Calculated properties

According to r2SCAN meta-GGA, the (11-20) face of ScZn2 (P6/mmm, no. 191) (d_slab = 8.6 Å) has a mean nearest-neighbor separation of 2.635 Å, a distance between the top and bottom atomic planes of the slab of 6.530 Å and a shortest interatomic distance d_min of 2.457 Å.

At the r²SCAN-L level, IrSn2 (Fm-3m, no. 225) shows an electronic DOS in a window of about ±0.2 eV centered on the Fermi energy of 0.433 states/eV per atom and a Fermi velocity averaged over the Fermi surface of 7.665 10⁵ m/s.

At the r2SCAN meta-GGA level, Co2SiGe3 (Pn-3m, no. 224) shows an electronic DOS in a window of about ±0.4 eV centered on the Fermi energy of 0.427 states/eV per atom and a ΔE_mix vs. Fm-3m CoSi2 and Fm-3m CoGe2 of 35.80 meV per atom.

According to r2SCAN meta-GGA, the (11-20) face of Pd3AuSn6 (R-3m, no. 166) (d_slab = 8.8 Å) has a surface energy of 0.72 J/m2.

According to DFT (PBEsol), a neutral V_Hf center in HfPo (P6_3/mmc, no. 194) (calculated in a cell of 36 atoms) has an electronic DOS in a window of about ±0.4 eV centered on the Fermi energy of 0.477 states/eV per atom.

According to DFT-LDA, the (11-20) surface of CaIr2O6 (P-31m) (10.5 Å film) has a total magnetic moment per atom of 0.14 μ_B/atom.

At the HSE06 hybrid DFT level, scandium(III) telluride (Sc2Te3) (P2_1/m, no. 11) shows a shortest interatomic distance d_min of 2.827 Å.

According to PET-MAD-S 1.6 (machine-learned potential), Ba3Ag3AuIn2 (Cm, no. 8) has a polycrystalline transverse sound velocity of 1.437 km/s and a θD from elastic constants of 154.2 K.

At the PET-OMAD-S (machine-learned potential) level, NaSrPb3B3N6 (R-3m) shows a bulk modulus B0 of 81 GPa.

At the r²SCAN+rVV10 level, a neutral Ga_Ni center (site 1 of 3) in Y2Ni4Ga3Si (P-4m2, no. 115) (calculated in a cell of 30 atoms) shows an electronic DOS in a window of about ±0.4 eV centered on the Fermi energy of 0.537 states/eV per atom.

At the HSE12s level, Ag5In (R32, no. 155) shows an electronic DOS in a window of about ±0.4 eV centered on the Fermi energy of 0.228 states/eV per atom.

At the r2SCAN meta-GGA level, a (100)-cut slab of BaAgCuSb2 (thickness: approx. 7 Å, indexing: ordered cell, substitution: Co for outermost Cu) (remark: doubtful) shows a work function Φ of 3.92 eV.